HSE06 predicts that CuAsP in P21/c has a high-frequency dielectric constant ε_∞ of 13.2, a RI of 3.64, a birefringence δ of 0.111, a R (below E_g) of 0.323 and a high-frequency polarizability α_∞ of 10.2 Å³ per formula unit. r2SCAN predicts that SrZn(OH)4·H2O in P-1 has a high-frequency dielectric constant ε_∞ of 2.53, an ε_ion of 3.68, a RI of 1.59, a birefringence δ of 0.023, a R (below E_g) of 0.052 and a high-frequency polarizability α_∞ of 10.5 Å³ per formula unit. HSE06 predicts that CoNbGe in F-43m has a high-frequency dielectric constant ε_∞ of 19.1, a RI of 4.37, a birefringence δ of 0.000, a R (below E_g) of 0.394 and a high-frequency polarizability α_∞ of 9.34 Å³ per formula unit. r2SCAN gives Zr7Ba2O16 in R-3 a high-frequency dielectric constant ε_∞ of 4.60, an ε_ion of 17.6, a RI of 2.14, a birefringence δ of 0.060, a R (below E_g) of 0.132 and a high-frequency polarizability α_∞ of 42.9 Å³ per formula unit. HSE06 predicts that Ca6Si2NF in Fm-3m has a high-frequency dielectric constant ε_∞ of 11.6, a RI of 3.40, a birefringence δ of 0.000, a R (below E_g) of 0.298 and a high-frequency polarizability α_∞ of 40.2 Å³ per formula unit. r2SCAN and HSE06 gives monoclinic Cu2O4Se a high-frequency dielectric constant ε_∞ of 3.90, an ε_ion of 2.78, a RI of 1.97, a birefringence δ of 0.059, a R (below E_g) of 0.107 and a high-frequency polarizability α_∞ of 10.3 Å³ per formula unit. r2SCAN+U and HSE06 predicts that TiScLa2O6 in P21/c has a high-frequency dielectric constant ε_∞ of 4.64, an ε_ion of 21.6, a RI of 2.15, a birefringence δ of 0.020, a R (below E_g) of 0.134 and a high-frequency polarizability α_∞ of 17.0 Å³ per formula unit. r2SCAN and r2SCAN+rVV10 predicts that GaS in R3m has a high-frequency dielectric constant ε_∞ of 5.90, an ε_ion of 2.19, a RI of 2.43, a birefringence δ of 0.317, a R (below E_g) of 0.174 and a high-frequency polarizability α_∞ of 6.38 Å³ per formula unit. In the lab, GaS (P63/mmc) shows a refractive index of 2.715 (at 633 nm). In the lab, GaS (hexagonal, P63/mmc) shows an electronic permittivity of 5.3 (along c). HSE06 predicts that Sn2Rb2O3 in R-3m has a high-frequency dielectric constant ε_∞ of 4.23, a RI of 2.06, a birefringence δ of 0.131, a R (below E_g) of 0.120 and a high-frequency polarizability α_∞ of 20.2 Å³ per formula unit. HSE06 gives talc-1A (Mg3Si4O12H2) a high-frequency dielectric constant ε_∞ of 2.46, a RI of 1.57, a birefringence δ of 0.043, a R (below E_g) of 0.049 and a high-frequency polarizability α_∞ of 17.3 Å³ per formula unit. As measured, it has a refractive index of 1.59 (talc, at 589 nm, single value) and a size of the birefringence of 0.05 (talc, approximate value). r2SCAN and r2SCAN+rVV10 predicts that Li2TeO3 in C2/c has a high-frequency dielectric constant ε_∞ of 3.16, an ε_ion of 2.75, a RI of 1.78, a birefringence δ of 0.122, a R (below E_g) of 0.078 and a high-frequency polarizability α_∞ of 7.88 Å³ per formula unit. HSE06 gives Mn(SeO4)2 in C2/m a high-frequency dielectric constant ε_∞ of 3.56, a RI of 1.89, a birefringence δ of 0.593, a R (below E_g) of 0.094 and a high-frequency polarizability α_∞ of 16.2 Å³ per formula unit. HSE06 predicts that Na3P3O6N3H3·H2O in C2 has a high-frequency dielectric constant ε_∞ of 2.38, a RI of 1.54, a birefringence δ of 0.016, a R (below E_g) of 0.046 and a high-frequency polarizability α_∞ of 16.7 Å³ per formula unit. r2SCAN+U and HSE06 predicts that LiMnO2 in Pmmn has a high-frequency dielectric constant ε_∞ of 4.33, an ε_ion of 23.0, a RI of 2.08, a birefringence δ of 0.380, a R (below E_g) of 0.123 and a high-frequency polarizability α_∞ of 4.62 Å³ per formula unit. HSE06 predicts that alpha-alane (AlH3) has a high-frequency dielectric constant ε_∞ of 4.09, a RI of 2.02, a birefringence δ of 0.033, a R (below E_g) of 0.114 and a high-frequency polarizability α_∞ of 4.04 Å³ per formula unit. r2SCAN gives PbSO4 in Pnma (remark: has imaginary modes) a high-frequency dielectric constant ε_∞ of 3.33, a RI of 1.82, a birefringence δ of 0.031, a R (below E_g) of 0.085, a high-frequency polarizability α_∞ of 9.14 Å³ per formula unit and a maximum polar-mode LO frequency ω_LO of 1247 cm-1. Measurements on it find a refractive index of 1.88 (anglesite, at 589 nm, single value) and a size of the birefringence of 0.017 (anglesite, at 589 nm, gamma minus alpha).